Calculations on a PtSSe (Se-Pt-S from the bottom) on ZrS₂ bilayer sliding from AbC AbC to AbC BcA stacking (registry given bottom first, anions in caps, strained to a shared lattice constant a) with r2SCAN+rVV10 (remark: not checked against measurements) yield an interlayer binding energy (in AbC AbC stacking) of 18.45 meV/Å², a sliding barrier (out of AbC AbC stacking) of 24.58 meV per unit cell, a sliding barrier per area (out of AbC AbC stacking) of 2.142 meV/Å², a sliding barrier (out of AbC BcA stacking) of 8.23 meV per unit cell and a peak interlayer shear stress (out of AbC AbC stacking) of 465 MPa.
With optB86b-vdW, we obtain for a 5-layer stack of H-MoTe2 in AbA BcB CaC BcB CaC stacking (atomic planes listed from the bottom, A/B/C for anions and a/b/c for cations) (remark: not checked against measurements; sensitive to the choice of valence shells) an interlayer binding energy (per interface) of 24.93 meV/Å².
Calculations on a bilayer of GaSe-type Ga2SSe (S-Ga-Ga-Se from the bottom) on HfS2 sliding from AbC AccA to AbC BaaB stacking (sites lettered from the bottom, anions in capitals, strained to a common lattice) with r2SCAN+rVV10 (remark: not checked against measurements) yield an interlayer binding energy (in AbC AccA stacking) of 16.01 meV/Å², a sliding barrier (out of AbC AccA stacking) of 18.22 meV per unit cell, a sliding barrier per area (out of AbC AccA stacking) of 1.583 meV/Å² and a sliding barrier (out of AbC BaaB stacking) of 8.53 meV per unit cell.
With rev-vdW-DF2, we obtain for AP-stacked bilayer HfS₂ along the sliding path from AbC AcB to AbC BaC (ε_biaxial = +2%, registry given bottom first, anions in caps) (remark: not checked against measurements; this method probably binds layers somewhat too strongly) an interlayer binding energy of 17.03 meV/Å², a sliding barrier of 12.27 meV per unit cell and a sliding barrier per area of 1.041 meV/Å².
With LDA, we obtain for a parallel bilayer of CaI₂ sliding from AbC AbC to AbC BcA stacking (atomic planes listed from the bottom, A/B/C for anions and a/b/c for cations) (remark: not checked against measurements; the LDA lacks long-range dispersion) an interlayer binding energy (in AbC AbC stacking) of 7.13 meV/Å².
Calculations on an AbA-CaC-AbA heterostack of bilayer MoSe₂ beneath monolayer WSe₂ (registry given bottom first, anions in caps, strained to a shared lattice constant a) with optB86b-vdW (remark: not checked against measurements; sensitive to the choice of valence shells) yield an interlayer binding energy (per interface) of 24.88 meV/Å².
With r2SCAN+rVV10, we obtain for an AbbA-BccB-CaaC-AccA-stacked 4-layer GaS (atomic planes listed from the bottom, A/B/C for anions and a/b/c for cations) (remark: not checked against measurements) an interlayer binding energy (per interface) of 15.58 meV/Å², an electrostatic potential step (vacuum above minus below) of -20.8 mV and an out-of-plane 2D polarization (positive upward) of -0.184 pC/m.
With optB86b-vdW, we obtain for a 5-layer stack of InSe in AbbA BccB AbbA BccB CaaC stacking (atomic planes listed from the bottom, A/B/C for anions and a/b/c for cations) (remark: not checked against measurements; sensitive to the choice of valence shells) an interlayer binding energy (per interface) of 18.83 meV/Å².
With optB86b-vdW, we obtain for a 5-layer WS₂ slab with the stacking sequence AbA-CaC-AcA-CbC-BcB (atomic planes listed from the bottom, A/B/C for anions and a/b/c for cations) (remark: not checked against measurements; this method probably binds layers somewhat too strongly) an interlayer binding energy (per interface) of 25.25 meV/Å².
Calculations on a bilayer of GaSe-type GaInS2 (S-Ga-In-S from the bottom) on SnSe2 sliding from AbC AbbA to AbC BccB stacking (registry given bottom first, anions in caps, strained to a shared lattice constant a) with r2SCAN+rVV10 (remark: not checked against measurements) yield an interlayer binding energy (in AbC AbbA stacking) of 15.41 meV/Å², a sliding barrier (out of AbC AbbA stacking) of 16.54 meV per unit cell, a sliding barrier per area (out of AbC AbbA stacking) of 1.352 meV/Å² and a sliding barrier (out of AbC BccB stacking) of 14.92 meV per unit cell.
Calculations on the ZrS₂/In₂Te₃ heterobilayer with polar α-In₂Se₃-type In₂Te₃ (2×2/√3×√3 interface, twist θ = 30°, polar sheet strained to commensurability, its P toward ZrS₂, contact on its CN = 4 side) with r2SCAN+rVV10 (remark: not checked against measurements; rough, as the gap is nearly or fully closed) yield an interlayer binding energy of 13.66 meV/Å², an interlayer spacing between the facing atomic planes of 3.440 Å, an electrostatic potential step (vacuum above minus below) of 0.345 V and an electron transfer from the polar layer to ZrS2 of 16.28 ×10¹² cm⁻².
Calculations on a BN monolayer on a polar CuInP₂Se₆ monolayer (√7×√7 on 1×1, 19° twist, polar layer lattice-matched by strain, its polarization P directed toward BN, contact at its Cu-side surface) with optB86b-vdW (remark: not checked against measurements; sensitive to the choice of valence shells) yield an interlayer binding energy of 19.20 meV/Å² and an interlayer spacing between the facing atomic planes of 3.430 Å.
With r2SCAN+rVV10, we obtain for monolayer SnS2 on a polar monolayer of CuBiP2S6 (√3×√3 on 1×1 cells, rotated by 30°, the polar layer strained to fit, the polar layer's dipole towards SnS2, which lies on its side with the Cu) (remark: not checked against measurements) an interlayer binding energy of 16.33 meV/Å², an interlayer spacing between the facing atomic planes of 3.100 Å, an electrostatic potential step (vacuum above minus below) of 0.295 V and an electron transfer from the polar layer to SnS2 of 1.33 ×10¹² cm⁻².
With optB86b-vdW, we obtain for a bilayer of BiTeCl (Cl-Bi-Te from the bottom) on BiTeCl (Te-Bi-Cl from the bottom) sliding from AbC AbC to AbC BcA stacking (atomic planes listed from the bottom, A/B/C for anions and a/b/c for cations) (remark: not checked against measurements; sensitive to the choice of valence shells) an interlayer binding energy (in AbC BcA stacking) of 15.58 meV/Å², a sliding barrier (out of AbC BcA stacking) of 27.48 meV per unit cell, a sliding barrier per area (out of AbC BcA stacking) of 1.768 meV/Å², a sliding barrier (out of AbC AbC stacking) of 22.07 meV per unit cell and a peak interlayer shear stress (out of AbC BcA stacking) of 361 MPa.
Calculations on 1L CdCl₂ sliding on 1L SnSe₂ in parallel orientation from AbC-AbC to AbC-BcA stacking (registry given bottom first, anions in caps, strained to a shared lattice constant a) with optB86b-vdW (remark: not checked against measurements; sensitive to the choice of valence shells) yield an interlayer binding energy (in AbC AbC stacking) of 16.71 meV/Å², a sliding barrier (out of AbC AbC stacking) of 15.47 meV per unit cell, a sliding barrier per area (out of AbC AbC stacking) of 1.220 meV/Å², a sliding barrier (out of AbC BcA stacking) of 11.48 meV per unit cell and a peak interlayer shear stress (out of AbC AbC stacking) of 264 MPa.
Calculations on monolayer HfSe2 on a polar monolayer of α-In2Se3-type In2Te3 (2×2 on √3×√3 cells, rotated by 30°, the polar layer strained to fit, the polar layer's dipole towards HfSe2, which lies on its fourfold side) with rev-vdW-DF2 (remark: not checked against measurements; rough, as the gap is nearly or fully closed; sensitive to the choice of valence shells) yield an interlayer binding energy of 14.63 meV/Å² and an interlayer spacing between the facing atomic planes of 3.410 Å.
Calculations on an antiparallel bilayer of MoS2 sliding from AbA BaB to AbA CbC stacking (atomic planes listed from the bottom, A/B/C for anions and a/b/c for cations) with rev-vdW-DF2 (remark: not checked against measurements; this method probably binds layers somewhat too strongly) yield an interlayer binding energy (in AbA BaB stacking) of 22.61 meV/Å², a sliding barrier (out of AbA BaB stacking) of 22.66 meV per unit cell, a sliding barrier per area (out of AbA BaB stacking) of 2.616 meV/Å² and a sliding barrier (out of AbA CbC stacking) of 6.10 meV per unit cell.
Calculations on a HfSSe (Se-Hf-S from the bottom) on ZrS₂ bilayer as its top layer slides from the AbC AcB into the AbC BaC stacking (registry given bottom first, anions in caps, strained to a shared lattice constant a) with r2SCAN+rVV10 (remark: not checked against measurements) yield an interlayer binding energy (in AbC AcB stacking) of 16.47 meV/Å², a sliding barrier (out of AbC AcB stacking) of 14.28 meV per unit cell, a sliding barrier per area (out of AbC AcB stacking) of 1.216 meV/Å², a sliding barrier (out of AbC BaC stacking) of 10.20 meV per unit cell and a peak interlayer shear stress (out of AbC AcB stacking) of 273 MPa.
Calculations on the HfS₂/Ga₂S₃ heterobilayer with polar α-In₂Se₃-type Ga₂S₃ (1×1/1×1 stacking, polar layer strained to match, polarization pointing toward HfS₂ on its tetrahedral side) with optB86b-vdW (remark: not checked against measurements; this method probably binds layers somewhat too strongly) yield an interlayer binding energy of 20.85 meV/Å².